Computed values

formula; space group; theory; remark; bulk modulus [GPa]
tetragonal RuNiGe₄; I4/mcm, #140; PET-OMat-S (machine-learned potential); -; 123
triclinic ScMg₂Cu₂; P-1, #2; PBEsol; doubtful: a reported test of magnetic order or of stability may not show what is said of it; 68
monoclinic Al₃BAs₄; Cm, #8; PET-MAD-S 1.6 (machine-learned potential); -; 79
tetragonal ordered Mg₀.₈Hg₀.₂Se₀.₂Te₀.₈; I-4, #82; r2SCAN; -; 40
orthorhombic BaSrCa₂Sb₂O; Imm2, #44; PBEsol; -; 40
orthorhombic magnesium telluride; Cmc2₁, #36; PET-OMAD-S (machine-learned potential); -; 36
Ta2V3Sn; P63/mmc; PBEsol; -; 193
monoclinic VZnCd₂Ga₃; C2/m, #12; HSEsol; -; 98
Cs4IrS3O; P1; r2SCAN; not the ground state; 18
monoclinic Sr₂ZnGa₂; C2/m, #12; PBEsol; -; 39
monoclinic ordered LiBa₀.₅Sr₀.₅Bi; C2/m, #12; HSE06; -; 30
ZnAlSbTe; R3m; PBEsol; -; 51
orthorhombic CaPd₂Sb; Pnma, #62; PET-OMat-S (machine-learned potential); -; 78
orthorhombic MgAgPdZn; Pmmm, #47; r2SCAN; -; 105
rhombohedral CaCd₂TeO₆; R3, #146; PBEsol; -; 124
orthorhombic Sc₆IrCo₅; Cmmm, #65; PBEsol; -; 136
monoclinic ordered In₀.₈Ga₀.₂As₀.₆Sb₀.₄; Cm, #8; PBEsol; -; 51
CuAlTe2; Pm; rVV10; -; 26
HfZr3V4C6N2; Pm; PET-OMAD-S (machine-learned potential); -; 258
TaNbNi; Fddd; PBEsol; -; 220
LaScO3; R-3; r2SCAN; -; 137
orthorhombic Rb₂PdCl₃I; Amm2, #38; PET-MAD-S 1.6+D3(BJ) (machine-learned potential); -; 14
tetragonal Mg₂Sc₃Ag; P4/mmm, #123; PBEsol; -; 60
tetragonal Y₃Ru₂Zn; P4/mmm, #123; PBEsol; -; 94